Relaxed structures from a DFT study of these cases:
- an O vacancy with added 2 H near the interface of amorphous HfO2 on amorphous SiO2
- an O vacancy near the interface of amorphous HfO2 on amorphous SiO2

They can include metastable forms and reference structures, such as a clean host or a free molecule. Learned potentials proposed many of the starting structures, and made any amorphous part.

A periodic cell (H2Hf40O149Si35, charge +2), relaxed in r2SCAN:
226
Lattice="11 0 0 0 11 0 0 0 24.3671" pbc="T T T"
Hf 7.995 7.447 0.04
Si 8.154 2.427 0.216
O 7.219 3.77 0.164
Hf 3.307 10.753 0.261
O 1.423 3.081 0.462
O 0.931 8.703 0.562
O 7.184 1.285 0.945
Hf 4.348 7.597 0.922
O 9.494 2.831 1.111
O 6.233 8.129 1.2
O 9.142 8.869 1.167
Hf 10.82 10.304 1.237
O 1.59 0.368 1.325
Hf 0.07 4.454 1.274
Hf 7.336 10.125 1.431
O 8.486 6.309 1.775
O 3.998 0.898 1.922
O 3.42 9.279 1.973
O 9.202 0.239 2.141
Hf 2.275 2.17 2.196
O 0.292 6.259 2.317
O 4.198 3.333 2.523
O 3.392 6.725 2.483
Hf 5.7 1.941 2.666
O 1.624 4.116 2.773
O 0.136 9.106 2.934
O 5.931 10.71 2.917
O 7.445 2.998 2.998
Hf 9.437 7.832 2.965
Hf 9.316 1.999 3.111
O 0.364 1.872 3.155
O 9.812 4.199 3.203
Hf 1.656 7.754 3.221
O 7.788 9.023 3.152
Hf 7.819 5.025 3.266
Hf 3.867 5.056 3.621
Hf 3.797 10.49 3.561
O 5.892 5.421 3.681
O 2.594 1.09 4.062
Hf 0.292 5.136 4.313
O 7.9 0.689 4.444
O 8.387 6.629 4.406
O 10.89 7.239 4.503
O 2.735 8.863 4.532
O 5.38 1.732 4.606
O 2.116 6.055 4.602
H 7.188 1.292 4.764
Hf 6.841 9.704 4.751
Hf 1.01 1.792 5.172
O 9.876 2.153 5.238
O 4.856 10.075 5.194
O 3.78 3.851 5.287
O 6.117 7.965 5.446
O 1.208 3.785 5.53
O 7.61 4.348 5.477
O 8.895 9.187 5.478
O 4.367 6.228 5.595
O 0.194 0.018 5.859
Hf 6.413 6.019 5.854
O 10.109 5.273 6.041
Hf 9.664 7.347 6.144
Hf 4.077 8.334 6.117
Hf 9.129 0.191 6.169
Hf 4.38 2.188 6.318
Hf 2.67 5.145 6.545
Hf 9.079 3.545 6.625
H 7.221 10.555 6.575
O 2.386 1.621 6.713
O 8.14 1.723 7.099
O 7.965 6.721 7.088
O 0.306 8.007 7.163
O 3.07 7.007 7.426
O 2.682 9.744 7.374
O 4.92 0.539 7.489
Hf 0.719 9.988 7.508
O 5.783 2.951 7.589
O 10.946 3.047 7.913
O 3.324 3.712 7.931
O 5.028 8.736 7.873
O 9.604 10.376 7.906
O 1.182 5.46 7.987
O 5.763 5.761 8.031
Hf 6.628 1.155 8.4
O 8.716 4.194 8.522
Hf 1.772 2.235 8.585
O 0.735 0.518 8.848
Hf 1.615 7.343 8.788
Hf 3.997 10.314 8.929
Hf 7.762 6.056 8.985
Hf 4.994 4.058 9.245
Hf 10.763 4.614 9.232
O 9.746 6.465 9.288
Hf 4.85 7.366 9.344
O 3.323 1.259 9.473
O 0.404 8.934 9.534
O 3.138 8.466 9.639
O 6.067 10.475 9.595
O 8.386 1.288 9.696
O 6.892 7.64 9.771
O 3.743 5.779 9.911
Hf 9.918 10.931 9.877
O 5.923 2.262 10.036
O 6.76 4.708 10.217
O 1.297 3.499 10.272
O 1.028 6.237 10.487
Hf 7.92 3.056 10.656
O 9.013 9.275 10.682
O 9.799 3.759 10.934
Hf 10.379 7.692 10.904
O 3.902 3.622 11.008
Hf 6.995 9.349 11.041
O 3.833 10.556 11.239
O 10.7 0.905 11.332
O 5.071 8.309 11.272
Hf 4.086 1.642 11.42
Hf 2.539 5.066 11.497
O 8.951 6.646 11.893
Hf 0.2 2.646 11.982
O 7.358 10.953 12.098
Si 4.14 9.289 12.201
O 2.289 1.868 12.349
O 7.763 2.514 12.489
O 0.35 7.902 12.568
O 5.377 1.536 12.865
Si 6.956 1.204 13.036
O 1.041 4.366 12.986
O 3.469 5.911 12.999
O 7.252 8.214 12.976
O 2.917 8.688 13.053
Si 8.39 7.059 13.334
O 5.236 9.744 13.345
Si 1.817 1.428 13.888
O 0.301 1.948 13.853
O 1.964 10.858 14.019
Si 0.06 7.631 14.132
Si 6.148 8.672 14.149
O 9.659 4.186 14.245
O 7.709 5.869 14.175
O 9.454 7.814 14.298
Si 4.311 6.04 14.377
O 5.336 7.317 14.386
Si 2.309 9.357 14.421
Si 0.25 4.59 14.456
O 7.391 0.9 14.552
O 5.064 4.615 14.589
O 0.444 6.17 14.659
O 2.81 2.17 14.894
O 0.962 8.668 14.96
Si 8.41 4.763 15.149
O 7.027 9.38 15.297
O 3.412 9.311 15.598
O 7.226 3.804 15.729
Si 7.635 10.859 15.744
O 0.71 3.887 15.824
O 3.467 6.298 15.75
Si 5.609 3.916 15.961
O 9.181 10.927 16.24
O 4.952 2.462 16.269
Si 3.405 2.006 16.394
O 9.15 5.433 16.417
O 3.108 0.517 16.914
O 0.301 1.421 16.872
O 6.777 0.297 17.026
Si 0.893 2.94 17.123
Si 3.363 9.947 17.092
O 5.086 4.838 17.205
Si 4.217 6.221 17.201
O 2.496 2.925 17.372
O 5.337 7.371 17.424
Si 9.999 0.626 17.466
O 4.75 9.843 17.837
Si 8.935 5.687 17.997
O 2.351 9.084 18.009
O 7.643 6.568 18.203
Si 6.18 10.401 18.209
O 9.162 1.764 18.294
O 3.119 6.497 18.357
O 0.149 3.484 18.456
O 7.056 9.07 18.517
O 10.21 6.46 18.592
Si 6.471 7.557 18.569
O 10.326 10.485 18.576
O 8.675 4.294 18.767
Si 9.695 3.091 19.072
Si 2.594 7.873 19.074
O 6.047 0.323 19.502
O 1.217 7.57 19.795
Si 10.69 7.15 19.961
O 5.935 7.175 20.054
Si 9.892 10.12 20.1
O 3.626 8.351 20.246
O 9.856 8.512 20.288
O 8.448 10.727 20.504
Si 7.069 0.539 20.708
O 9.752 2.897 20.694
O 7.295 2.119 20.844
Si 4.757 7.559 21.093
O 10.976 10.807 21.102
O 10.562 6.074 21.186
Si 8.45 2.885 21.656
O 4.065 6.239 21.731
O 6.314 0.042 22.039
O 7.895 4.351 22.05
O 5.417 8.533 22.242
Si 0.491 0.273 22.544
O 1.088 1.792 22.494
O 2.718 4.04 22.738
Si 10.801 6.444 22.748
O 1.143 7.412 22.664
O 5.294 4.161 22.777
Si 3.97 5.102 22.895
O 1.772 10.22 22.934
Si 6.096 9.796 22.995
O 8.667 2.096 23.079
Si 6.777 4.627 23.193
O 9.531 7.268 23.255
Si 2.15 2.658 23.38
Si 1.686 8.631 23.522
O 6.77 6.176 23.563
O 7.5 9.393 23.727
O 10.478 0 23.756
O 3.287 1.605 23.847
O 0.004 5.248 23.844
O 3.275 8.614 23.873
O 3.96 5.897 24.31
O 5.279 10.329 24.314

A periodic cell (H2Hf40O149Si35, charge +1, net moment 1 μB), relaxed in r2SCAN:
226
Lattice="11 0 0 0 11 0 0 0 24.3671" pbc="T T T"
O 7.067 3.663 0.074
Hf 8.037 7.329 0.12
Si 8.05 2.362 0.157
Hf 3.286 10.697 0.263
O 0.812 8.621 0.488
O 1.193 3.265 0.585
O 7.058 1.238 0.892
Hf 4.334 7.544 0.93
O 9.341 2.772 1.078
Hf 10.605 4.624 1.138
O 6.248 8.004 1.202
Hf 10.812 10.219 1.258
O 1.584 0.202 1.362
O 9.061 8.694 1.388
O 8.708 5.807 1.454
Hf 7.314 10.059 1.451
O 3.988 0.83 1.88
O 3.467 9.245 1.874
O 9.109 0.135 1.991
Hf 2.28 2.112 2.083
O 0.636 5.877 2.292
O 4.303 3.298 2.41
Hf 5.736 1.893 2.526
O 3.429 6.661 2.509
O 5.881 10.833 2.933
O 0.303 1.703 3.024
O 7.424 2.936 2.971
O 0.214 9.053 2.982
Hf 9.317 1.887 3.12
O 9.82 4.102 3.214
Hf 7.894 4.935 3.156
O 7.534 9.072 3.245
Hf 1.636 7.551 3.29
O 1.948 3.7 3.365
Hf 9.361 8.235 3.437
Hf 3.671 10.432 3.519
Hf 3.895 4.932 3.61
O 5.948 5.395 3.597
O 2.651 1.082 3.984
Hf 0.448 4.891 4.334
O 8.295 6.608 4.285
O 8.193 0.529 4.357
O 10.867 7.056 4.455
O 2.766 8.781 4.487
O 5.656 1.899 4.737
O 2.201 6.012 4.668
Hf 6.734 10.05 4.765
H 6.407 2.504 4.905
Hf 1.11 2.048 5.017
O 4.749 10.239 5.176
O 9.918 2.22 5.258
O 9.233 9.055 5.322
O 4 3.924 5.365
O 7.591 4.328 5.451
O 6.193 8.199 5.464
Hf 6.533 6.199 5.591
O 4.505 6.36 5.592
O 0.314 0.154 5.74
O 1.409 3.882 5.896
Hf 9.24 0.291 6.064
O 10.159 5.202 6.071
Hf 4.161 8.41 6.136
Hf 9.859 7.218 6.26
Hf 4.41 2.277 6.494
Hf 9.033 3.559 6.616
Hf 2.806 5.22 6.596
H 7.43 10.497 6.559
O 2.472 1.652 6.694
O 8.02 6.725 7.018
O 8.195 1.711 7.103
O 0.474 8.046 7.135
O 2.799 9.799 7.33
Hf 0.829 10.084 7.314
O 5.049 0.572 7.489
O 3.182 7.093 7.479
O 5.893 2.994 7.706
O 9.751 10.363 7.802
O 5.113 8.814 7.9
O 10.962 3.049 8.014
O 3.45 3.721 7.964
O 1.283 5.53 8.041
O 5.786 5.811 8.162
Hf 6.722 1.192 8.461
Hf 1.812 2.285 8.522
O 8.743 4.222 8.534
O 0.882 0.5 8.754
Hf 1.689 7.428 8.821
Hf 7.773 6.075 8.944
Hf 4.043 10.376 8.929
Hf 10.821 4.662 9.215
O 9.791 6.532 9.179
Hf 5.084 4.127 9.328
Hf 4.907 7.422 9.337
O 3.4 1.329 9.463
O 0.432 8.972 9.553
O 6.121 10.523 9.625
O 8.477 1.279 9.705
O 3.191 8.562 9.655
O 6.955 7.676 9.775
Hf 10.066 10.894 9.774
O 3.765 5.853 9.954
O 6.003 2.286 10.115
O 1.387 3.568 10.268
O 6.864 4.729 10.276
O 1.047 6.3 10.505
Hf 8.012 3.064 10.674
O 9.065 9.33 10.657
O 9.874 3.809 10.938
Hf 10.397 7.715 10.865
Hf 7.06 9.388 11.03
O 3.976 3.687 11.064
O 10.827 0.946 11.203
O 5.125 8.362 11.279
O 3.896 10.619 11.254
Hf 4.169 1.695 11.418
Hf 2.574 5.118 11.495
O 8.948 6.675 11.842
Hf 0.284 2.67 11.921
Si 4.176 9.332 12.195
O 7.373 10.943 12.174
O 2.357 1.904 12.342
O 7.85 2.504 12.509
O 0.329 7.94 12.552
O 5.429 1.586 12.9
O 1.077 4.393 12.982
O 3.494 5.962 13.02
O 7.254 8.226 12.973
O 2.914 8.727 12.994
Si 7 1.228 13.072
Si 8.384 7.057 13.288
O 5.223 9.759 13.396
O 0.334 1.984 13.806
Si 1.846 1.456 13.858
O 1.944 10.883 13.988
O 7.71 5.839 14.099
Si 0.046 7.643 14.108
O 9.686 4.19 14.244
Si 6.171 8.695 14.16
O 9.438 7.791 14.282
Si 0.275 4.607 14.436
Si 4.336 6.066 14.391
O 5.377 7.333 14.441
Si 2.287 9.377 14.361
O 7.406 0.943 14.608
O 5.074 4.628 14.595
O 0.453 6.19 14.641
O 2.829 2.173 14.894
O 0.946 8.692 14.926
Si 8.417 4.77 15.106
O 7.067 9.408 15.3
O 3.385 9.325 15.537
O 7.243 3.812 15.713
O 0.744 3.936 15.824
O 3.482 6.301 15.765
Si 7.701 10.869 15.757
Si 5.627 3.911 15.951
O 9.271 10.937 16.192
O 4.984 2.448 16.258
Si 3.431 2.007 16.386
O 9.126 5.488 16.365
O 0.356 1.468 16.828
O 3.113 0.526 16.92
Si 3.394 9.952 17.026
O 6.947 0.271 17.119
Si 0.941 2.981 17.112
O 5.096 4.818 17.208
Si 4.213 6.192 17.218
Si 10.056 0.677 17.416
O 2.545 2.954 17.361
O 5.314 7.346 17.491
O 4.842 9.85 17.634
Si 8.954 5.732 17.945
O 2.428 9.083 17.982
O 9.197 1.823 18.209
O 7.638 6.556 18.216
Si 6.21 10.366 18.212
O 3.096 6.459 18.361
O 0.206 3.492 18.469
O 10.227 6.561 18.472
Si 6.453 7.506 18.628
O 7.02 9.023 18.617
O 10.409 10.582 18.563
O 8.748 4.345 18.735
Si 9.728 3.115 19.04
Si 2.621 7.869 19.049
O 5.968 0.258 19.518
O 1.223 7.62 19.752
Si 10.681 7.234 19.86
O 5.923 7.067 20.101
Si 9.917 10.205 20.065
O 3.669 8.348 20.207
O 9.868 8.598 20.201
O 8.453 10.797 20.401
Si 7.038 0.517 20.68
O 9.702 2.874 20.658
O 7.22 2.106 20.8
O 10.455 6.16 21.065
Si 4.74 7.525 21.107
O 10.956 10.869 21.13
Si 8.39 2.857 21.611
O 3.951 6.259 21.741
O 7.838 4.32 22.01
O 6.384 10.97 22.042
O 5.425 8.489 22.245
Si 0.452 0.291 22.596
O 1.004 1.832 22.61
Si 10.665 6.554 22.625
O 1.054 7.46 22.557
O 5.215 4.181 22.675
O 2.608 4.069 22.795
Si 3.889 5.101 22.89
O 1.757 10.242 22.95
O 8.597 2.044 23.024
Si 6.132 9.731 23.008
Si 6.701 4.601 23.14
O 9.436 7.437 23.14
Si 1.959 2.778 23.538
Si 1.632 8.613 23.487
O 6.769 6.136 23.556
O 10.782 5.315 23.673
O 3.213 8.555 23.849
O 7.508 9.338 23.795
O 10.445 10.958 23.789
O 3.057 1.767 24.189
O 3.943 5.858 24.314
O 5.252 10.282 24.273

A periodic cell (H2Hf40O149Si35, charge +1, net moment 1 μB), relaxed in r2SCAN:
226
Lattice="11 0 0 0 11 0 0 0 24.3671" pbc="T T T"
O 7.067 3.716 0.082
Si 8.015 2.393 0.181
Hf 8.055 7.364 0.151
Hf 3.335 10.755 0.246
O 1.214 3.275 0.594
O 0.835 8.717 0.577
O 7.046 1.277 0.919
Hf 4.349 7.596 0.913
O 9.324 2.814 1.093
Hf 10.628 4.62 1.166
O 6.259 8.02 1.201
O 1.649 0.254 1.306
O 9.087 8.732 1.384
Hf 7.284 10.106 1.433
Hf 10.832 10.361 1.374
O 8.735 5.889 1.566
O 4.009 0.891 1.897
O 3.484 9.289 1.891
O 9.03 0.146 1.976
Hf 2.245 2.092 2.086
O 0.678 5.856 2.315
O 4.177 3.388 2.533
O 3.461 6.706 2.501
Hf 5.67 1.966 2.701
O 5.889 10.8 2.916
O 0.176 1.405 2.966
O 7.387 3.025 2.992
O 0.208 9.091 3.021
Hf 9.251 1.886 3.09
Hf 7.916 4.971 3.244
O 7.541 9.05 3.229
O 9.829 4.109 3.257
Hf 1.658 7.607 3.259
O 1.544 3.45 3.445
Hf 9.358 8.218 3.379
Hf 3.765 10.459 3.519
Hf 4.024 5.083 3.687
O 5.995 5.505 3.668
O 2.563 0.994 3.944
O 8.159 0.582 4.33
Hf 0.393 4.949 4.372
O 8.36 6.641 4.402
O 10.917 7.057 4.428
O 2.793 8.761 4.486
O 5.338 1.713 4.627
O 2.199 5.968 4.618
Hf 6.762 10.025 4.747
Hf 1.14 1.95 5.011
O 9.988 2.271 5.222
O 4.779 10.162 5.208
O 9.237 9.083 5.282
O 3.929 3.912 5.364
O 7.623 4.386 5.506
O 6.222 8.178 5.544
O 4.49 6.332 5.588
O 0.334 0.111 5.711
Hf 6.546 6.202 5.741
O 1.298 3.852 5.859
Hf 9.264 0.28 5.99
O 10.139 5.217 6.069
Hf 4.155 8.394 6.144
Hf 9.816 7.235 6.213
Hf 4.484 2.208 6.353
O 2.48 1.649 6.629
Hf 9.022 3.519 6.635
Hf 2.771 5.172 6.602
O 8.184 1.647 7.064
O 8.052 6.786 7.101
O 0.445 8.009 7.123
O 2.78 9.758 7.328
Hf 0.811 10.04 7.305
H 7.357 10.175 7.297
O 5.031 0.532 7.509
O 3.164 7.043 7.475
O 5.886 2.962 7.663
O 9.744 10.362 7.753
O 5.087 8.799 7.936
O 10.947 3.021 8.015
O 3.41 3.726 7.975
O 1.25 5.499 8.037
H 7.14 9.922 8.007
O 5.819 5.809 8.105
Hf 6.689 1.169 8.466
Hf 1.823 2.271 8.494
O 8.732 4.209 8.535
O 0.883 0.481 8.716
Hf 1.664 7.396 8.807
Hf 7.783 6.078 8.998
Hf 3.995 10.352 8.953
Hf 10.809 4.628 9.23
Hf 5.068 4.095 9.286
O 9.788 6.492 9.257
Hf 4.89 7.403 9.36
O 3.376 1.311 9.46
O 0.409 8.96 9.527
O 8.452 1.263 9.694
O 3.162 8.518 9.662
Hf 10.043 10.88 9.737
O 6.935 7.679 9.8
O 6.009 10.557 9.751
O 3.782 5.813 9.944
O 5.99 2.29 10.092
O 1.375 3.538 10.259
O 6.84 4.723 10.271
O 1.062 6.295 10.516
O 9.037 9.321 10.632
Hf 7.99 3.053 10.666
O 9.86 3.775 10.941
Hf 10.395 7.724 10.882
O 3.966 3.65 11.038
Hf 7.033 9.389 11.077
O 10.824 0.918 11.166
O 5.092 8.346 11.292
O 3.785 10.588 11.276
Hf 4.151 1.662 11.406
Hf 2.57 5.084 11.484
Hf 0.276 2.631 11.915
O 8.954 6.688 11.882
Si 4.138 9.314 12.206
O 7.432 10.937 12.202
O 2.352 1.896 12.347
O 7.832 2.509 12.504
O 0.321 7.989 12.566
O 5.43 1.547 12.87
O 1.053 4.369 12.97
O 3.482 5.932 13.008
O 7.247 8.233 12.994
Si 7.005 1.222 13.074
O 2.92 8.684 13.052
Si 8.387 7.077 13.326
O 5.223 9.768 13.368
O 0.319 1.938 13.794
Si 1.842 1.442 13.863
O 1.976 10.871 14.003
Si 0.047 7.664 14.119
O 9.662 4.196 14.248
O 7.709 5.872 14.15
Si 6.146 8.704 14.165
O 9.441 7.822 14.31
Si 0.255 4.609 14.42
Si 4.317 6.065 14.382
O 5.346 7.342 14.422
Si 2.301 9.367 14.404
O 7.395 0.961 14.617
O 5.071 4.64 14.601
O 0.443 6.193 14.609
O 2.808 2.186 14.895
O 0.956 8.688 14.963
Si 8.414 4.781 15.137
O 7.025 9.423 15.312
O 3.402 9.332 15.582
O 7.231 3.832 15.742
O 0.724 3.934 15.806
O 3.461 6.311 15.753
Si 7.651 10.888 15.777
Si 5.612 3.935 15.968
O 4.956 2.478 16.271
O 9.208 10.938 16.256
Si 3.405 2.031 16.391
O 9.15 5.474 16.396
O 0.308 1.481 16.84
O 3.096 0.547 16.92
O 6.839 0.306 17.099
Si 0.902 2.994 17.108
Si 3.361 9.974 17.067
O 5.077 4.85 17.215
Si 4.2 6.229 17.206
O 2.505 2.967 17.364
O 5.309 7.383 17.449
Si 10.017 0.694 17.456
O 4.769 9.865 17.762
Si 8.943 5.75 17.969
O 2.359 9.112 17.993
O 9.156 1.845 18.238
O 7.624 6.59 18.181
Si 6.171 10.401 18.236
O 3.09 6.507 18.352
O 0.164 3.522 18.456
O 10.206 6.577 18.519
Si 6.443 7.546 18.595
O 7.016 9.063 18.585
O 10.397 10.618 18.613
O 8.713 4.373 18.773
Si 9.698 3.141 19.06
Si 2.598 7.903 19.057
O 5.972 0.299 19.541
O 1.22 7.622 19.785
Si 10.676 7.25 19.902
O 5.908 7.115 20.068
Si 9.907 10.228 20.114
O 3.655 8.391 20.203
O 9.872 8.619 20.24
O 8.435 10.804 20.436
Si 7.035 0.55 20.708
O 9.702 2.899 20.677
O 7.224 2.137 20.821
O 10.479 6.18 21.113
Si 4.733 7.564 21.09
O 10.922 10.9 21.193
Si 8.392 2.889 21.636
O 3.949 6.293 21.72
O 7.845 4.358 22.016
O 6.364 0.006 22.064
O 5.422 8.517 22.234
Si 0.445 0.335 22.648
O 1.009 1.873 22.623
O 1.055 7.501 22.64
O 5.223 4.234 22.671
Si 10.675 6.587 22.671
O 2.611 4.116 22.8
Si 3.895 5.148 22.881
O 8.587 2.078 23.049
Si 6.15 9.741 23.006
O 1.752 10.288 22.974
Si 6.71 4.646 23.147
O 9.441 7.466 23.16
Si 1.986 2.81 23.535
O 6.79 6.177 23.568
Si 1.618 8.678 23.556
O 10.775 5.344 23.724
O 7.526 9.346 23.779
O 10.466 0.029 23.871
O 3.216 8.62 23.862
O 3.105 1.805 24.153
O 3.948 5.917 24.297
O 5.295 10.276 24.302

A periodic cell (H2Hf40O149Si35, charge -1, net moment 1 μB), relaxed in r2SCAN:
226
Lattice="11 0 0 0 11 0 0 0 24.3671" pbc="T T T"
O 7.047 3.634 0.049
Si 8.034 2.34 0.176
Hf 8.012 7.314 0.17
Hf 3.276 10.721 0.291
O 0.787 8.618 0.492
O 1.181 3.264 0.6
O 7.092 1.2 0.907
Hf 4.298 7.553 0.951
O 9.324 2.773 1.089
Hf 10.573 4.618 1.186
O 6.214 7.982 1.191
O 1.54 0.233 1.309
Hf 10.797 10.218 1.277
O 9.059 8.69 1.388
O 8.681 5.823 1.528
Hf 7.315 10.085 1.472
O 3.963 0.842 1.909
O 3.438 9.26 1.891
O 9.111 0.115 2.03
Hf 2.248 2.105 2.122
O 0.642 5.846 2.311
O 4.263 3.321 2.444
O 3.416 6.655 2.521
Hf 5.686 1.906 2.722
O 5.867 10.757 2.903
O 0.249 1.705 3.022
O 7.407 2.955 2.996
O 0.216 9.04 2.981
Hf 9.27 1.892 3.146
O 9.812 4.098 3.24
O 7.525 9.028 3.245
Hf 7.875 4.936 3.277
Hf 1.632 7.543 3.324
O 1.911 3.652 3.427
Hf 9.354 8.214 3.439
Hf 3.694 10.444 3.547
Hf 3.905 4.942 3.655
O 5.937 5.413 3.654
O 2.509 0.977 3.942
O 8.143 0.526 4.36
Hf 0.435 4.864 4.383
O 8.313 6.623 4.368
O 10.868 7.032 4.446
O 2.776 8.756 4.498
O 5.327 1.698 4.637
O 2.185 5.987 4.686
Hf 6.72 10.013 4.763
Hf 1.081 2.02 5.025
O 4.746 10.176 5.209
O 9.871 2.22 5.275
O 9.25 9.059 5.295
O 4.017 3.943 5.403
O 7.61 4.378 5.504
O 6.195 8.178 5.532
O 4.467 6.378 5.594
Hf 6.501 6.187 5.722
O 0.282 0.157 5.769
O 1.405 3.848 5.945
Hf 9.203 0.273 6.065
O 10.144 5.182 6.098
Hf 9.849 7.202 6.247
Hf 4.149 8.412 6.169
Hf 4.514 2.213 6.405
H 7.431 10.449 6.517
O 2.53 1.647 6.644
Hf 2.817 5.202 6.62
Hf 8.999 3.524 6.688
O 8.034 6.79 7.058
O 0.484 8.012 7.095
O 8.201 1.655 7.172
O 2.75 9.767 7.314
Hf 0.77 10.072 7.357
O 5.061 0.565 7.538
O 3.235 7.065 7.544
O 5.918 2.991 7.714
O 9.731 10.285 7.775
O 10.891 3.08 8.012
O 3.442 3.759 8
O 1.266 5.52 8.027
O 5.092 8.891 7.956
O 5.819 5.864 8.087
Hf 1.786 2.316 8.425
Hf 6.694 1.184 8.595
O 8.712 4.293 8.584
O 0.79 0.56 8.711
Hf 1.672 7.412 8.795
Hf 3.909 10.404 8.942
Hf 7.788 6.168 8.973
Hf 10.804 4.688 9.23
O 9.815 6.583 9.181
H 7.835 10.404 9.21
Hf 5.071 4.15 9.301
Hf 4.879 7.463 9.348
O 3.31 1.345 9.44
O 0.455 8.953 9.498
O 6.946 7.786 9.743
O 3.153 8.554 9.672
Hf 9.826 10.972 9.727
O 8.486 1.579 9.759
O 5.736 10.81 9.915
O 3.799 5.858 9.984
O 5.99 2.408 10.155
O 1.368 3.56 10.238
O 6.803 4.881 10.294
O 1.065 6.28 10.482
Hf 7.984 3.253 10.739
O 9.17 9.369 10.828
Hf 10.439 7.773 10.86
Hf 7.072 9.546 10.873
O 3.941 3.656 11.033
O 9.894 3.866 10.987
O 10.759 0.93 11.155
O 5.113 8.465 11.247
Hf 4.189 1.643 11.344
O 3.612 10.625 11.351
Hf 2.563 5.087 11.463
O 8.966 6.665 11.773
Hf 0.295 2.619 11.866
O 7.436 0.012 12.138
Si 4.13 9.366 12.2
O 2.369 1.913 12.326
O 7.797 2.599 12.554
O 0.41 7.856 12.55
O 5.415 1.56 12.87
O 7.269 8.265 12.876
Si 6.997 1.268 13.046
O 1.041 4.375 12.987
O 3.465 5.938 13.007
O 2.958 8.663 13.077
Si 8.383 7.087 13.197
O 5.213 9.806 13.377
Si 1.855 1.434 13.819
O 0.336 1.942 13.77
O 7.697 5.87 14.018
O 1.975 10.862 14.003
Si 0.061 7.611 14.093
Si 6.185 8.713 14.054
O 9.449 7.786 14.208
O 9.656 4.215 14.311
Si 4.337 6.095 14.343
O 5.386 7.35 14.342
Si 0.259 4.591 14.433
Si 2.292 9.353 14.393
O 7.402 0.955 14.586
O 5.069 4.657 14.58
O 0.442 6.171 14.692
O 2.811 2.147 14.892
O 0.931 8.679 14.929
Si 8.375 4.85 15.09
O 7.072 9.39 15.231
O 3.354 9.31 15.612
O 7.229 3.863 15.706
O 3.533 6.364 15.747
Si 7.648 10.857 15.715
O 0.713 3.897 15.826
Si 5.614 3.937 15.929
O 4.986 2.468 16.223
O 9.198 10.904 16.227
Si 3.443 2.008 16.366
O 8.972 5.666 16.358
O 0.338 1.413 16.818
O 6.792 0.239 17.027
O 3.215 0.534 16.956
Si 0.929 2.929 17.095
Si 3.37 9.949 17.087
O 5.064 4.808 17.203
Si 4.299 6.25 17.178
O 2.532 2.924 17.349
Si 10.037 0.626 17.418
O 5.531 7.283 17.374
O 4.777 9.72 17.785
Si 8.959 5.731 17.963
O 2.337 9.16 18.053
O 9.183 1.756 18.233
Si 6.179 10.336 18.193
O 3.237 6.609 18.344
O 0.211 3.415 18.471
O 10.294 6.468 18.477
O 7.743 6.558 18.537
O 8.755 4.273 18.61
Si 6.507 7.524 18.642
O 7.078 9.039 18.56
O 10.42 10.535 18.558
Si 9.721 3.07 19.025
Si 2.618 7.929 19.084
O 5.998 0.249 19.492
O 1.251 7.507 19.756
Si 10.701 7.168 19.872
O 5.818 7.163 20.06
Si 9.936 10.166 20.066
O 9.914 8.557 20.182
O 3.587 8.429 20.297
O 8.464 10.739 20.398
O 9.684 2.891 20.647
Si 7.058 0.476 20.673
O 7.24 2.063 20.793
O 10.439 6.131 21.096
Si 4.681 7.565 21.134
O 10.954 10.863 21.128
Si 8.382 2.845 21.619
O 3.918 6.263 21.727
O 7.797 4.302 21.982
O 6.382 10.927 22.017
O 5.411 8.472 22.277
Si 0.431 0.283 22.613
O 0.976 1.829 22.629
O 1.013 7.473 22.563
O 5.19 4.195 22.662
Si 10.628 6.558 22.659
O 2.583 4.072 22.799
Si 3.863 5.109 22.89
O 1.738 10.242 22.947
O 8.602 2.046 23.029
Si 6.121 9.723 23.029
Si 6.683 4.587 23.139
O 9.386 7.434 23.145
Si 1.609 8.621 23.498
Si 1.942 2.776 23.559
O 6.776 6.115 23.558
O 10.747 5.327 23.712
O 7.488 9.333 23.817
O 10.409 10.93 23.783
O 3.189 8.557 23.856
O 3.061 1.769 24.167
O 3.922 5.875 24.303
O 5.223 10.3 24.255
